r2SCAN+rVV10 run on F₄Ge (I4/mmm, no. 139) finished: average Bader charge of Ge = 2.82 e, average Bader charge of F = -0.71 e
r2SCAN run on B₂Co₅MgY₂ (P4/mbm, no. 127) finished: saturation magnetization = 0.023 T, spin polarization of the density of states at the Fermi level = -15 %
r2SCAN run on AuPu₂Tc (P4/mmm, no. 123) finished: color coordinate L* = 81, redness (a*) = 1, CIELAB b* = 0.00, CIELAB chroma = 1
r2SCAN run on CrLaS₃ (Pnma, no. 62) finished: number of 5d electrons per lanthanum atom in filled states = 1.8, number of 4f electrons per lanthanum atom in filled states = 0.2, La 4f-band center vs. VBM (occupied states) = -2.27 eV, number of 3d electrons per chromium atom in filled states = 4.7, Cr 3d-band center vs. VBM (occupied states) = -2.53 eV, number of 3p electrons per sulfur atom in filled states = 4.7
r2SCAN run on YScInGa (P4mm) finished: resistivity–mean free path product along the worst axis = 20.1 ×10⁻¹⁶ Ω m²
r2SCAN+rVV10 run on C₂H₄CdIN₅ (P2₁/c, no. 14) finished: G-modulus = 7.4 GPa, Young's modulus (Y) = 19.6 GPa, negative ratio of transverse to axial strain = 0.33, ρ_calc = 3.21 g/cc, bulk modulus of elasticity = 18.8 GPa, elastic anisotropy index Aᵁ = 3.2
r2SCAN run on AgAl₄Pt₃Sr₂ (P4̄m2, no. 115) finished: nearest-neighbour bond length d(Pt–Al) = 2.52 angstrom, nearest-neighbour bond length d(Ag–Al) = 2.57 angstrom, nearest-neighbour bond length d(Sr–Pt) = 3.37 angstrom
r2SCAN run on Hf₃MgNi₈ (R3m, no. 160) finished: EFG V_zz (Mg) = 0.06 ×10²¹ V/m², asymmetry parameter η of the Mg EFG tensor = 0.00, Mg quadrupolar coupling constant C_Q (absolute value) = 0.305 MHz, highest-frequency Mg NQR line = 0.091 MHz